DFT results

## bare β-Mo2N(001), etch step *Mo + *NH2 + HF(g) → *Mo-F + NH3(g) (HF turning NH2 into NH3; once the site has reacted with 2 HF), 1.44 nm² cell
transition-state theory on RPBE//r2SCAN+rVV10 results
remark: not checked against measurements; a barrierless path may exist; a higher saddle may lie on the way; its electronic state is in doubt; r2SCAN+rVV10's magnetism here may be an artefact; the products lie above the transition state; the surface is metastable, as it has a lower form
log10 of the rate per vacant site in s⁻¹ for barrier crossing from the gas phase, 1 Torr and 600 °C: 2.4
log10 k (k in s⁻¹) at 25 °C, starting from the adsorbed state: 7.0
log10 k (k in s⁻¹) at 250 °C, starting from the adsorbed state: 9.6
log10 k (k in s⁻¹) at 600 °C, starting from the adsorbed state: 11.1

## α-cristobalite SiO2(101) at a hydroxyl coverage of 4.9 nm⁻² (one OH per silanol Si), reaction Mg-O-H* + GaMe3 → Mg-O-GaMe2* + CH4 (next cycle's ligand exchange; following O-H* + MgCp2 → O-Mg(C5H5)* + CpH and then O-Mg(C5H5)* + H2O → O-Mg(OH)* + CpH; the grafted Mg is bonded to two O and one OH of the surface), 1.63 nm² cell
transition-state theory on r2SCAN+rVV10 results
remark: this method missed its lab check on barriers; a higher saddle may lie on the way; the starting surface has a lower form
base-10 logarithm of the forward reaction rate (s⁻¹ per vacant site) for the gaseous reactant at 1 Torr and 300 °C: 0.2
base-10 logarithm of the forward reaction rate (s⁻¹ per vacant site) for the gaseous reactant at 1 Torr and 400 °C: 0.2
log10 k for the surface reaction of the adsorbed reactant (k in s⁻¹, 100 °C): -4.0
log10 k for the surface reaction of the adsorbed reactant (k in s⁻¹, 200 °C): -0.5
log10 k for the surface reaction of the adsorbed reactant (k in s⁻¹, 300 °C): 1.8
log10 k for the surface reaction of the adsorbed reactant (k in s⁻¹, 400 °C): 3.4

## bare bixbyite Y2O3(111), etch step CH3Cl(g) → CH3 (on 1 O) + Cl (on 3 Y) (CH3Cl breaking its C-Cl bond), 1.94 nm² cell
transition-state theory on RPBE//r2SCAN+rVV10 results
remark: not checked against measurements; a lower path may exist
base-10 logarithm of the reaction rate in s⁻¹ per unoccupied site, starting from the gaseous reactant at 1 Torr and 250 °C: -9.3
base-10 logarithm of the reaction rate in s⁻¹ per unoccupied site, starting from the gaseous reactant at 1 Torr and 600 °C: -4.4
log₁₀ of the surface reaction rate constant k (s⁻¹) from the adsorbed state at 25 °C: -11.1
log₁₀ of the surface reaction rate constant k (s⁻¹) from the adsorbed state at 250 °C: -0.9

## fluorine-terminated m-HfO2(-111) with a F surface density of 18.3 nm⁻², ligand transfer F* + SiHCl(CH3)2 → H* + SiFCl(CH3)2, which hands H to a top Hf atom (originally bonded to 5 F and 3 O), 1.31 nm² cell
transition-state theory on rev-vdW-DF2//r2SCAN+rVV10 results
remark: r2SCAN+rVV10 missed its lab check on barriers; the products lie above the transition state; the starting site has a lower form; the surface is metastable, as it has a lower form
log10 of the rate per vacant site in s⁻¹ for barrier crossing from the gas phase, 1 Torr and 150 °C: -8.6
log10 of the rate per vacant site in s⁻¹ for barrier crossing from the gas phase, 1 Torr and 250 °C: -7.1
log10 of the rate per vacant site in s⁻¹ for barrier crossing from the gas phase, 1 Torr and 350 °C: -6.0
log10 k (k in s⁻¹) at 150 °C, starting from the adsorbed state: -1.5
log10 k (k in s⁻¹) at 250 °C, starting from the adsorbed state: 1.0
log10 k (k in s⁻¹) at 350 °C, starting from the adsorbed state: 2.7

## adsorbate-free GaSb(110), etch step CH3Cl(g) → CH3 (on 1 Sb) + Cl (on 1 Ga) (CH3Cl breaking its C-Cl bond), 1.58 nm² cell
transition-state theory on r2SCAN+rVV10 results
remark: not checked against measurements
base-10 logarithm of the reaction rate in s⁻¹ per unoccupied site, starting from the gaseous reactant at 1 Torr and 25 °C: 1.2
base-10 logarithm of the reaction rate in s⁻¹ per unoccupied site, starting from the gaseous reactant at 1 Torr and 250 °C: 1.5
base-10 logarithm of the reaction rate in s⁻¹ per unoccupied site, starting from the gaseous reactant at 1 Torr and 600 °C: 2.0
log₁₀ of the surface reaction rate constant k (s⁻¹) from the adsorbed state at 25 °C: 3.7
log₁₀ of the surface reaction rate constant k (s⁻¹) from the adsorbed state at 250 °C: 7.1
log₁₀ of the surface reaction rate constant k (s⁻¹) from the adsorbed state at 600 °C: 8.9

## F/NH-terminated β-Si3N4(0001) (6.0 F/nm², 6.0 NH/nm²), ligand transfer F* + SOCl2 → Cl* + SOFCl, which hands Cl to a top Si atom (originally bonded to 3 N and 1 F), 1.50 nm² cell
transition-state theory on RPBE//r2SCAN+rVV10 results
remark: r2SCAN+rVV10 missed its lab check on barriers; a lower path may exist
log10 of the rate per vacant site in s⁻¹ for barrier crossing from the gas phase, 1 Torr and 150 °C: -39.0
log10 of the rate per vacant site in s⁻¹ for barrier crossing from the gas phase, 1 Torr and 250 °C: -31.5
log10 of the rate per vacant site in s⁻¹ for barrier crossing from the gas phase, 1 Torr and 350 °C: -26.3

## (100) silicon with a 2×1 dimer reconstruction and every dimer atom singly Cl-terminated, etch step Cl2(g) → Cl (on a further Si) + Cl (on a further Si and its neighbour Si), with the surface's Si-Si parted (the first reaction of Cl2 near the C-Si dimer bond of (*Si)2(*SiCl)CCl; C in place of the reacting Si atom), 1.18 nm² cell
transition-state theory on rev-vdW-DF2//r2SCAN+rVV10 results
remark: r2SCAN+rVV10 missed its lab check on barriers; a higher saddle may lie on the way; a lower path may exist; another bond may react more easily
base-10 logarithm of the reaction rate in s⁻¹ per unoccupied site, starting from the gaseous reactant at 1 Torr and 25 °C: -0.3
base-10 logarithm of the reaction rate in s⁻¹ per unoccupied site, starting from the gaseous reactant at 1 Torr and 250 °C: 0.8
base-10 logarithm of the reaction rate in s⁻¹ per unoccupied site, starting from the gaseous reactant at 1 Torr and 600 °C: 1.5
log₁₀ of the surface reaction rate constant k (s⁻¹) from the adsorbed state at 25 °C: 6.6
log₁₀ of the surface reaction rate constant k (s⁻¹) from the adsorbed state at 250 °C: 8.6

## monolayer MoS2, with one top S in 16 missing, reaction TiCl4 → TiCl3* + Cl* (dissociative adsorption), 1.40 nm² cell
transition-state theory on r2SCAN+rVV10 results
remark: this method missed its lab check on barriers; a spin crossing wasn't calculated; the saddle may be that of another motion
log₁₀ of the rate of crossing the barrier from the gas, per free site, in s⁻¹, at p = 1 Torr and T = 100 °C: -5.4
log₁₀ of the rate of crossing the barrier from the gas, per free site, in s⁻¹, at p = 1 Torr and T = 200 °C: -4.1
log₁₀ of the rate of crossing the barrier from the gas, per free site, in s⁻¹, at p = 1 Torr and T = 300 °C: -3.3
log₁₀ of the rate of crossing the barrier from the gas, per free site, in s⁻¹, at p = 1 Torr and T = 400 °C: -2.6
log10 k (s⁻¹) for barrier crossing from the adsorbed state, 100 °C: -0.1
log10 k (s⁻¹) for barrier crossing from the adsorbed state, 200 °C: 2.4